DFT results

Within r2SCAN+rVV10, antipolar orthorhombic (Pbca) ZrO2 with La on 6.25% of the cation sites, compensating vacancies on 1.56% of the O sites and uncompensated vacancies on 3.12% of the O sites (stress-free, one quasi-random Zr30La2O61 cell) is found to have a mean La charge state from Bader partitioning, positive for electron loss of 2.06 e, a mean Zr charge state from Bader partitioning, positive for electron loss of 2.60 e and a mean O charge state from Bader partitioning, positive for electron loss of -1.35 e.

the antipolar Pbca phase of ZrO$_2$ with La substituted on 6.25% of the cation sites and 1.56% of the O sites vacant for charge compensation (polar-phase (111) in-plane lattice, ε$_∥$ = -2%, this phase in its lowest-energy epitaxial orientation, single quasirandom Zr$_{30}$La$_2$O$_{63}$ supercell) was studied in r2SCAN+rVV10, where its mean La charge state from Bader partitioning, positive for electron loss equals 2.13 e, its mean Zr charge state from Bader partitioning, positive for electron loss equals 2.68 e and its mean O charge state from Bader partitioning, positive for electron loss equals -1.34 e.